{"compound": "SiOH adsorbed on Mo(111)", "method": "optB88-vdW//rev-vdW-DF2", "remark": "the same calculation in rev-vdW-DF2 missed its lab check", "formation energy (against H2O(g), SiH4(g) and H2(g)) [eV]": -2.56}
{"compound": "monoclinic hafnium oxide", "space_group": "No. 14", "system": "complex of an interstitial H atom and Ti substituting for Hf (H_i–Ti_Hf), charge 0, spin 1/2, about C1 symmetry, nucleus: O with 1 H at 0.99 Å, 1 Ti at 2.15 Å and 2 Hf at 2.18 to 2.25 Å, 2.15 Å from the atom with the most spin", "method": "DD-PBE0 on HSE06 geometries", "isotropic ¹⁷O hyperfine coupling a [MHz]": 3.10, "axial ¹⁷O hyperfine coupling b (A∥ = a + 2b) [MHz]": -0.87, "quadrupole coupling eQVzz/h of ¹⁷O [MHz]": -5.96, "net spin on the atom (in its Voronoi cell) [electrons]": 0.006}
{"compound": "gas-phase reaction CH3CH2CH3 → CH3CHCH3 + H", "method": "a collision-limit estimate on PBE0-D3(BJ) with Lindemann falloff", "remark": "not checked against measurements", "log10 of an upper bound on the rate constant in s⁻¹ (300 °C, in 100 Pa of N2)": -18.1}
{"compound": "nickel disilicide (NiSi2)", "space_group": "No. 225", "system": "vanadium substituting for Ni", "method": "r²SCAN", "remark": "not checked against measurements", "relaxation volume [Å³]": 5.1, "local moment on the solute [μB]": 1.1, "change in the total moment from the defect [μB]": 1.6, "slope of the formation energy with tensile biaxial strain in the (001) plane [meV/%]": -32, "slope of the formation energy with tensile strain under uniaxial stress along [100] [meV/%]": -9}
{"compound": "amorphous In-Ga-Zn oxide (In:Ga:Zn = 3:1:2)", "system": "In atom (bonded to 5 O at 2.10 to 2.23 Å), defect-free, quenched sample 2", "method": "HSE06 on r²SCAN geometries", "remark": "such values missed their lab check, which had only other elements; a learned potential made the glass", "quadrupole coupling C_Q of ¹¹⁵In [MHz]": -181}
{"compound": "am-InGaZnO4", "system": "O atom (bonded to 1 In, 1 Ga and 1 Zn; 3.90 Å from the defect) at interstitial H (charge +1; as a hydroxyl; nearest metals Ga at 2.4 Å, Ga at 2.6 Å, In at 2.7 Å, In at 2.8 Å and In at 2.8 Å)", "method": "HSE06 on r²SCAN geometries", "remark": "such values missed their lab check; a learned potential made the glass", "quadrupole coupling C_Q of ¹⁷O [MHz]": -5.74}
{"compound": "Ruddlesden-Popper Sr3Ti2O7 with 2 Zr for Ti in 2 formula units", "system": "lowest arrangement found, stress-free, space group P21/m, the ideal Ruddlesden-Popper cell's axes a ≤ b, single domain at 0 K and fixed strain", "method": "r²SCAN+rVV10 with PBEsol's Born charges and ε∞", "remark": "this method missed its lab check; functionals disagree on whether it's polar; its symmetry isn't settled", "lowest principal static permittivity": 22.6, "middle principal static permittivity": 39.7, "highest principal static permittivity": 74.6}
{"compound": "gaseous Ni(CO)3(PF3)", "method": "PBE0-D3(BJ)", "dipole moment [D]": 0.43, "HOMO energy [eV]": -7.75, "theoretical HOMO-LUMO gap [eV]": 6.46, "zero-point energy [kJ/mol]": 91.8, "standard entropy at 298 K [J/(mol K)]": 465, "harmonic wavenumber of the strongest infrared band [cm-1]": 2149}
{"compound": "α-molybdenum disilicide", "space_group": "No. 139", "system": "Ga substituting for Si (Ga_Si)", "method": "PBEsol", "remark": "not checked against measurements", "lowest principal value of the elastic dipole (positive if it expands the crystal) [eV]": 1.1, "middle principal value of the elastic dipole (positive if it expands the crystal) [eV]": 1.1, "highest principal value of the elastic dipole (positive if it expands the crystal) [eV]": 7.3}
{"compound": "surface step CH3N(C)CH2CN(CH2)CH3* + O* → CH3N(C)CH2CN(CH)CH3* + OH* on the (111) face of nickel", "method": "rev-vdW-DF2", "C-H distance in the transition state (breaking bond) [Å]": 1.42, "H-O distance in the transition state (forming bond) [Å]": 1.31, "magnitude of the transition state's imaginary frequency (rigid slab) [cm-1]": 1591, "net Bader charge on the adsorbate in the transition state [e]": -1.39, "zero-point correction to the forward barrier [eV]": -0.17}
{"compound": "gas-phase reaction GaH2(OiPr) → GaH2 + OiPr", "method": "a collision-limit estimate on PBE0-D3(BJ)", "remark": "not checked against measurements", "log10 of an upper bound on the high-pressure rate constant in s⁻¹ (200 °C)": -23.4, "log10 of an upper bound on the high-pressure rate constant in s⁻¹ (300 °C)": -16.1, "log10 of an upper bound on the high-pressure rate constant in s⁻¹ (400 °C)": -11.0}
{"compound": "4H-silicon carbide", "system": "Se substituting for C (Se_C), 4H polytype, C(h) site, q = +2, no phonon-carrier scattering, directionally averaged", "method": "HSE06 (partly with r²SCAN force constants) + T-matrix and Boltzmann transport", "remark": "the same calculation in r2SCAN missed its lab check on dopants that give free carriers; the defect's scattering is probably a little low", "threshold defect concentration (lowering the lattice thermal conductivity at 300 K by 10%) [cm⁻³]": 2e+18, "threshold defect concentration (lowering the lattice thermal conductivity at 300 K by 50%) [cm⁻³]": 4.9e+19}
{"compound": "am-Al2O3 with a surface OH concentration of 7.2 per nm²", "system": "N atom (in NH2; bonded to 2 H, and to O of the surface; accepting an H bond from O) of reacted NH (turned into NH2 (with H from the slab, on O)), surface concentration Γ = 0.90 nm⁻²", "method": "r²SCAN on r²SCAN+rVV10 geometries", "remark": "one small patch, and a learned potential made the glass; the surface is metastable, as it has a lower form; other products may be lower", "Bader charge of N (ground state) [e]": -0.67, "Bader charge of N (with the core hole, counting its charge) [e]": -0.77, "adsorbate's gain of Bader electrons with the core hole (which overstates the charge transfer)": 0.53}
{"compound": "HZO (HfZrO4)", "space_group": "No. 7", "system": "complex of an interstitial H atom and a vacancy on the O sublattice (H_i–V_O), polar ortho. phase, Hf and Zr (001) planes stacked alternately, O site of coordination number 3, net charge -2, C1 defect symmetry", "method": "HSE06 at r²SCAN's lattice", "bond length H-Zr (the shortest at the defect) [Å]": 1.993}
{"compound": "cobalt disilicide (CoSi2)", "space_group": "No. 225", "system": "interstitial In atom (In_i)", "method": "LAK + defect scattering theory", "remark": "not checked against measurements; may not be converged with the cell's size", "residual resistivity in the dilute limit [μΩ cm per at.%]": 9.03}
{"compound": "AlAu", "space_group": "No. 11", "system": "0.2 at.% excess Au, monoclinic angle β = 92°", "method": "RPBE + transition-state theory with r²SCAN vibrations", "remark": "the same calculation in r2SCAN missed its lab check on diffusion in compounds; a lower path may exist", "Arrhenius activation energy at 300 °C of the net-transport (not tracer) diffusivity of Au (across (100)) [eV]": 0.83, "log10 of the net-transport (not tracer) diffusivity of Au in cm²/s at 100 °C (across (100))": -16.9, "log10 of the net-transport (not tracer) diffusivity of Au in cm²/s at 300 °C (across (100))": -12.8, "log10 of the net-transport (not tracer) diffusivity of Au in cm²/s at 400 °C (across (100))": -11.7}
{"compound": "(001)-oriented SrRuO3/P4mm-PbZr0.5Ti0.5O3/SrRuO3 heterostructure with SrO-terminated electrodes under short-circuit boundary conditions", "system": "17 cation planes thick, ending in (Zr,Ti)O2, ordered alloy, cubic perovskite SrRuO3 strained to fit the film, abrupt single-domain model", "method": "spin-polarized r²SCAN+rVV10 on geometries relaxed without spin", "remark": "the same calculation in r2SCAN+rVV10 missed its lab check; sensitive to spin; a band edge is near the Fermi level in r2SCAN+rVV10, so carriers may spill into the film; includes any change in the interface's bonding", "change in the electron barrier on polarization switching (pointing away from the electrode minus toward it) [eV]": 2.40}
{"compound": "Al3Pt2", "space_group": "No. 164", "system": "after r2SCAN structural relaxation", "method": "PBEsol + Boltzmann transport with a constant mean free path", "remark": "the same calculation in r2SCAN missed its lab check", "apparent carrier density from the size of the mean Hall coefficient at 295 K [×10²² cm⁻³]": 1.43, "Hall mobility at 295 K per nm of mean free path [cm²/(V s)]": 2.56}
{"compound": "SnF4(001)", "system": "top Sn atom (originally bonded to 6 F) carrying 2 PMe3, 1.65 nm² cell", "method": "r²SCAN+rVV10", "remark": "a state may be metastable", "Bader charge of the Sn atom [e]": 2.21, "total Bader charge of the ligands [e]": 1.00, "outward displacement of the Sn atom [Å]": 2.28, "length of the Sn atom's shortest bond to the surface [Å]": 2.11, "number of the Sn atom's remaining bonds to the surface": 2}
{"compound": "CHCCHC* dissociation into CHCCH* and C* on Ir(111)", "method": "r²SCAN+rVV10//rev-vdW-DF2", "remark": "the same calculation in rev-vdW-DF2 missed its lab check", "activation barrier from the adsorbed reactant [eV]": 1.70}
{"compound": "gas-phase negative ion formation via e⁻ + SiCl2I2 → SiClI2 + Cl⁻", "method": "ωB97M-V//ωB97X-D3(BJ)", "remark": "not checked against measurements", "thermochemical threshold energy at 0 K [eV]": 0.89}
{"compound": "gas-phase reaction ZnH(iBu) → ZnH2 + Me2C=CH2", "method": "ωB97M-V//PBE0-D3(BJ)", "remark": "not checked against measurements", "activation enthalpy at 298 K (one step) [kJ/mol]": 168.4, "Gibbs energy of activation at 298 K and 1 bar (one step) [kJ/mol]": 171, "Gibbs energy of activation at 500 K and 1 bar (one step) [kJ/mol]": 171, "Gibbs energy of activation at 700 K and 1 bar (one step) [kJ/mol]": 172}
{"compound": "O vacancy with added 2 F near the interface of SiO2 on the polar faces of 4H-SiC", "system": "depth 0.9 Å from interface 1 into amorphous SiO2, 4H-SiC Si face (0001)", "method": "HSE06", "remark": "one site in one model; not checked against measurements", "passivation reaction energy (negative if exothermic) exchanging atoms with F2 molecules (Fermi level at mid-gap of 4H-SiC) [eV]": -7.60, "passivation reaction energy (negative if exothermic) from 2 HF, releasing H2 (Fermi level at mid-gap of 4H-SiC) [eV]": -1.79}
{"compound": "amorphous gallium-zinc oxide (5:1 Ga:Zn)", "system": "Ga atom (bonded to 5 O; 3.94 Å from the defect) at an O vacancy holding one H (charge -1; as H on metal; the missing O was bonded to 2 Ga and 2 Zn; nearest metals Ga at 1.4 Å, Ga at 1.7 Å, Ga at 2.1 Å, Ga at 3.0 Å and Ga at 3.6 Å)", "method": "HSE06 on r²SCAN geometries", "remark": "such values missed their lab check; a learned potential made the glass; metals trap two of the electrons, and in HSE06 such forms are almost never as stable as charge +1; the sign means little, as η is near 1", "quadrupole coupling C_Q of ⁷¹Ga [MHz]": 14.2}